DFT results

Ti₄SnGeAs₂Te₄ in I4̄2m, No. 121 / rVV10 (remark: doubtful: the cell and its end members may not have kept one structure) / mixing energy relative to Ti₂GeAsTe₂ and Ti₂SnAsTe₂ in the P4̄m2 structure: 20.22 meV atom⁻¹